Simulation summary

PdPt5Ge3 (Amm2)
functional: DFT (r2SCAN)
mean interatomic distance between palladium and its 10 nearest neighbouring atoms: 2.813 Å

ordered In0.8Al0.2P0.8As0.2 (#44), zinc on the indium site (Zn(In)) (site 3 of 4), sublattice concentration 1/12
functional: DFT (PBEsol)
substitution energy E_sub: 0.64 eV

AgAlGeS4 (#82), neutral aluminum vacancy defect (Vac(Al)), supercell size: 35 atoms
functional: r²SCAN+D3(BJ)+SOC
calculated maximum bandgap in the neighbourhood of the Fermi energy: 2.473 eV
calculated energy gap between occupied and unoccupied states: 0.000 eV

Pb7Sn2 (#162)
functional: LAK
electronic DOS in a window of about ±0.4 eV centered on the Fermi energy: 0.501 states/eV per atom

VAlO3 (P21/m)
functional: DFT (r2SCAN)
remark: not the ground state
ΔEf: -2.86 eV atom⁻¹

NaC4N3 (P-1), B substituting for C (site 2 of 4), 12.5% B
functional: AK13
remark: doubtful: the moment doesn't fit the electron count, so bands are partly filled on this k-mesh
total spin magnetic moment of the cell: 0.874 Bohr magnetons
highest spin moment of any atom: 0.387 Bohr magnetons

Th3P4-type Th3Sb4, neutral antimony vacancy defect (Vac(Sb)), supercell size: 28 atoms
functional: DFT (r2SCAN)
calculated maximum bandgap in the neighbourhood of the Fermi energy: 0.337 eV
calculated energy gap between occupied and unoccupied states: 0.000 eV

Ti5Al (#65)
functional: PET-MAD-S 1.6 (machine-learned potential)
ΔEf: -0.17 eV atom⁻¹

ordered InP0.375As0.625 (#156), mercury on the indium site (Hg(In)) (site 3 of 8), sublattice concentration 1/24
functional: DFT (PBEsol)
calculated energy gap between occupied and unoccupied states: 0.000 eV

LaPtAs (#187)
functional: DFT (r2SCAN)
mean atomic volume: 22.6 Å^3/atom

Pt13Ag3 (#187), nickel on the platinum site (Ni(Pt)) (next to 2 Ag and 10 Pt), sublattice concentration 1/26
functional: hybrid DFT (HSE06)
remark: doubtful: it includes the strain energy of another functional's geometry
substitution energy E_sub: -0.53 eV

Ba2Sr7, (10-11)-oriented film, thickness ≈ 10 Å, indexed as {811} in the underlying cubic cell, Y substituted for the outermost Sr
functional: hybrid DFT (HSE06)
calculated band gap: 0.00 eV

NiCu7Zn4 (#2), neutral copper vacancy defect (Vac(Cu)) (next to 6 Cu and 6 Zn), supercell size: 24 atoms
functional: r²SCAN+rVV10
electronic DOS in a window of about ±0.4 eV centered on the Fermi energy: 0.326 states/eV per atom

HfZr2N3 (P-6m2), neutral Zr vacancy (site 3 of 3), 48-atom cell, from the pure elements
functional: r²SCAN+SOC
remark: doubtful: it includes the strain energy of another functional's geometry
defect formation energy: 4.05 eV

WCr2BiO8 (#65), neutral oxygen vacancy defect (Vac(O)) (next to 2 Cr), supercell size: 24 atoms
functional: hybrid DFT (HSE06)
electronic DOS in a window of about ±0.4 eV centered on the Fermi energy: 0.000 states/eV per atom
total spin magnetic moment of the cell: 12 Bohr magnetons
highest spin moment of any atom: 2.528 Bohr magnetons

RhPd3Te6 (#146), nickel on the palladium site (Ni(Pd)) (site 2 of 3), sublattice concentration 1/12
functional: vdW-DF2
remark: doubtful
electronic DOS in a window of about ±0.4 eV centered on the Fermi energy: 0.497 states/eV per atom

(001) La3GeS2 surface (#71), film thickness 12.5 Å
functional: PET-OMat-S (machine-learned potential)
surface energy σ: 0.72 J m-2

BaAg12 (#12), neutral native silver interstitial (Ag(i)), supercell size: 26 atoms
functional: r²SCAN+SOC
electronic DOS in a window of about ±0.4 eV centered on the Fermi energy: 0.273 states/eV per atom

post-perovskite MgSiO3, bismuth on the silicon site (Bi(Si)), dopant: Bi, 16.7%
functional: DFT (r2SCAN)
average bond length at the dopant site (6 nearest neighbors): 2.373 Å
change in cell volume per atom: 27.43 %

CaHgBr2 (R-3m), (11-20) surface, 4.1 Å film
functional: r²SCAN+SOC
remark: doubtful: it includes the strain energy of another functional's geometry
surface energy σ: 0.16 J m-2

PtCu (I41/amd), neutral Cu vacancy, 32-atom cell, Pt-rich
functional: hybrid DFT (HSE06)
remark: doubtful: it includes the strain energy of another functional's geometry
defect formation energy: 1.21 eV

(11-20) Ba2NiZn surface (#160), film thickness 4.3 Å
functional: DFT (PBEsol)
surface energy σ: 0.48 J m-2

Al2GeO5 (#63)
functional: MACE-MPA-0 (machine-learned potential)
ΔEf: -2.64 eV atom⁻¹

InGaBi2 (C2/m)
functional: hybrid DFT (HSE06)
electronic DOS in a window of about ±0.2 eV centered on the Fermi energy: 0.381 states/eV per atom

BaPbUCoO6 (F-43m)
functional: OFR2
remark: doubtful: the cell and its end members may not have kept one structure
Ba2UCoO6–Pb2UCoO6 mixing energy (Fm-3m endmembers as reference): -2.462 meV per atom

Pt2Pd (I4/mmm), neutral Pt vacancy, 27-atom cell
functional: HSE12
electronic DOS in a window of about ±0.4 eV centered on the Fermi energy: 0.917 states/eV per atom

Mg2PdAu4Zn (#123), indium on the gold site (In(Au)), sublattice concentration 1/16
functional: r²SCAN+rVV10+SOC
remark: doubtful
electronic DOS in a window of about ±0.4 eV centered on the Fermi energy: 0.282 states/eV per atom

Cd2HgS2Te (Imm2), (100) surface, 12.9 Å film
functional: HISS
calculated Eg^dir: 2.227 eV

TaMo3Se8 (P-6m2), Br substituting for Se (site 4 of 4), 1 in 24
functional: GFN1-xTB (tight binding)
electronic DOS in a window of about ±0.4 eV centered on the Fermi energy: 0.388 states/eV per atom

Zr2MoGe6 (#21), neutral molybdenum vacancy defect (Vac(Mo)), 36-site supercell, all Δμ = 0 relative to the elemental phases
functional: PET-MAD-S 1.6 (machine-learned potential)
defect formation energy: 1.98 eV

Ag2CuAl2 (#160), neutral silver on the copper site (Ag(Cu)), supercell size: 35 atoms
functional: HLE17
electronic DOS in a window of about ±0.4 eV centered on the Fermi energy: 0.289 states/eV per atom

Hg3SeTe2 (Imm2)
functional: Stillinger-Weber (force field)
mean atomic volume: 31.8 Å^3/atom